Calculated properties

Q: What does r2SCAN+rVV10 give for K$_2$OsBr$_4$Cl$_2$ (C2/m)?
A: The magnetic moment per atom is 0.00 μB per atom.

Q: What does r2SCAN+U give for Ba$_2$LaMoO$_6$ (barium lanthanum molybdenum oxide) (C2/m)?
A: The magnetic moment per atom is 0.00 μB per atom.

Task: estimate the r2SCAN+U result for Ca2MgFeO6 (C2/m).
Answer: magnetic moment per atom 0.40 μB per atom

Q: What does r2SCAN give for La$_3$Mn$_2$N$_5$ (lanthanum manganese nitride) (Immm)?
A: The magnetic moment per atom is 0.00 μB per atom.

Q: What does r2SCAN+rVV10 give for Fr$_2$VSeS$_2$ (C2/m)?
A: The magnetic moment per atom is 0.00 μB per atom.

Task: estimate the r2SCAN result for intermetallic Fe$_4$Pd$_{15}$Sn (P4/mmm).
Answer: magnetic moment per atom 0.00 μB per atom

Q: What does r2SCAN give for intermetallic Nb$_3$MoMn$_8$ (P1)?
A: The magnetic moment per atom is 0.00 μB per atom.

Task: estimate the r2SCAN+rVV10 result for FrMnSe$_2$ (francium manganese selenide) (C2/c).
Answer: magnetic moment per atom 0.00 μB per atom

Task: estimate the r2SCAN result for intermetallic MgZr$_2$Mn (P4/mmm).
Answer: magnetic moment per atom 0.55 μB per atom

Q: What does r2SCAN give for intermetallic Hf$_3$Pd$_2$Zn (P4mm)?
A: The magnetic moment per atom is 0.09 μB per atom.

Task: estimate the r2SCAN+U result for MgNiP$_4$O$_{12}$ (C2/c).
Answer: magnetic moment per atom 0.00 μB per atom

Task: estimate the r2SCAN result for VNi$_6$Ge (vanadium nickel germanide) (P4/mmm).
Answer: magnetic moment per atom 0.03 μB per atom

Task: estimate the r2SCAN+U result for RbU(PO$_4$)$_2$ (P$\bar{3}$m1).
Answer: magnetic moment per atom 0.08 μB per atom

Q: What does r2SCAN give for intermetallic BaSr$_5$Mg$_4$ (P4/mmm)?
A: The magnetic moment per atom is 0.01 μB per atom.

Task: estimate the r2SCAN+U+rVV10 result for FeHfBr$_6$ (iron hafnium bromide) (C2/c).
Answer: magnetic moment per atom 0.00 μB per atom

Task: estimate the r2SCAN result for intermetallic Mn$_3$Rh$_5$ (Amm2).
Answer: magnetic moment per atom 0.41 μB per atom

Q: What does r2SCAN give for NaBaFe$_4$As$_4$ (sodium barium iron arsenide) (Cmmm)?
A: The magnetic moment per atom is 0.00 μB per atom.

Q: What does r2SCAN+U+rVV10 give for CuMn$_5$Br$_{12}$ (copper manganese bromide) (C2/m)?
A: The magnetic moment per atom is 0.00 μB per atom.

Task: estimate the r2SCAN result for KGd$_2$NbO$_6$ (potassium gadolinium niobium oxide) (C2/m).
Answer: magnetic moment per atom 0.00 μB per atom

Task: estimate the r2SCAN result for intermetallic Nb$_3$MnFe$_8$ (R3m).
Answer: magnetic moment per atom 1.68 μB per atom

Task: estimate the r2SCAN+rVV10 result for FeGeOTe (Pbcm).
Answer: magnetic moment per atom 0.00 μB per atom

Q: What does r2SCAN give for MnCu6Zn2 (C2/m)?
A: The magnetic moment per atom is 0.00 μB per atom.

Task: estimate the r2SCAN+rVV10 result for CsEuHgTe$_3$ (cesium europium mercury telluride) (Cmcm).
Answer: magnetic moment per atom 0.00 μB per atom

Q: What does r2SCAN give for A15 Ta$_3$Au?
A: The magnetic moment per atom is 0.11 μB per atom.